Formula	Case	Method	Remark	Result
4H polytype of SiC (P6₃mc) with boron substituted for 2.08% of its carbon atoms (1.0×10²¹ dopants per cm³)	periodic array of neutral dopants, site beside 4 Si (quasi-cubic), at the undoped r2SCAN lattice, a competing form, moved to the site beside 4 Si (hexagonal), site symmetry 3m	DFT (r2SCAN)	not checked against measurements	energy relative to the preferred form with site symmetry 3m 0.06 eV; mean nearest-neighbor distance of B 1.930 Å; shortest nearest-neighbor distance of B 1.926 Å; longest nearest-neighbor distance of B 1.931 Å; displacement of B from the lattice site 0.01 Å; magnetic moment per dopant 0.61 μB
P63mc 4H-SiC with 1.56% substitution of C by Sn (7.6×10²⁰ cm⁻³)	periodic array of neutral dopants, site beside 4 Si (hexagonal), at the undoped r2SCAN lattice, a competing form, moved to the site beside 4 Si (quasi-cubic), site symmetry 3m	DFT (r2SCAN)	not checked against measurements	energy relative to the preferred form with site symmetry 3m 0.03 eV; mean nearest-neighbor distance of Sn 2.275 Å; shortest nearest-neighbor distance of Sn 2.272 Å; longest nearest-neighbor distance of Sn 2.276 Å; displacement of Sn from the lattice site 0.04 Å
ZnO:Ta (P6₃mc) with [Ta] = 8.8×10²⁰ cm⁻³ (2.08% of Zn sites)	periodic array of neutral dopants, at the undoped r2SCAN lattice, a competing form, site symmetry m	DFT (r2SCAN)	not checked against measurements	energy relative to the preferred form with site symmetry 3m 0.50 eV; mean nearest-neighbor distance of Ta 1.935 Å; shortest nearest-neighbor distance of Ta 1.929 Å; longest nearest-neighbor distance of Ta 1.945 Å; displacement of Ta from the lattice site 0.06 Å; magnetic moment per dopant 0.90 μB
4H polytype of SiC (P6₃mc) with tellurium substituted for 6.25% of its carbon atoms (3.0×10²¹ dopants per cm³)	periodic array of neutral dopants, site beside 4 Si (hexagonal), at the undoped r2SCAN lattice, a competing form, moved to the site beside 4 Si (quasi-cubic), site symmetry 3m	DFT (r2SCAN)	not checked against measurements	energy relative to the preferred form with site symmetry 3m 0.21 eV; mean nearest-neighbor distance of Te 2.353 Å; shortest nearest-neighbor distance of Te 2.333 Å; longest nearest-neighbor distance of Te 2.360 Å; displacement of Te from the lattice site 0.03 Å
4H polytype of SiC (P6₃mc) with aluminum substituted for 2.78% of its silicon atoms (1.3×10²¹ dopants per cm³)	periodic array of neutral dopants, site beside 4 C (hexagonal), at the undoped r2SCAN lattice, a competing form, moved to the site beside 4 C (quasi-cubic), site symmetry 3m	DFT (r2SCAN)	not checked against measurements	energy relative to the preferred form with site symmetry 3m 0.00 eV; mean nearest-neighbor distance of Al 1.973 Å; shortest nearest-neighbor distance of Al 1.969 Å; longest nearest-neighbor distance of Al 1.974 Å; displacement of Al from the lattice site 0.00 Å
4H-SiC (P63mc) with Ge on 0.781% of the Si sites (3.8×10²⁰ cm⁻³)	periodic array of neutral dopants, site beside 4 C (hexagonal), at the undoped r2SCAN lattice, a competing form, moved to the site beside 4 C (quasi-cubic), site symmetry 3m	DFT (r2SCAN)	not checked against measurements	energy relative to the preferred form with site symmetry 3m 0.03 eV; mean nearest-neighbor distance of Ge 1.955 Å; shortest nearest-neighbor distance of Ge 1.954 Å; longest nearest-neighbor distance of Ge 1.959 Å; displacement of Ge from the lattice site 0.01 Å